{"compound": "SnGeC", "space_group": "Imm2", "method": "SCAN", "remark": "doubtful: it includes the strain energy of another functional's geometry", "formation energy from the elements [eV per atom]": 0.63}
{"compound": "K2TaSbO6", "space_group": "Fm-3m", "method": "PBEsol", "formation energy from the elements [eV per atom]": -2.18}
{"compound": "Li4AsCl", "space_group": "R-3m", "method": "PBEsol", "formation energy from the elements [eV per atom]": -0.96}
{"compound": "ordered CdS0.5Te0.5", "space_group": "Cm", "method": "r2SCAN", "formation energy from the elements [eV per atom]": -0.64}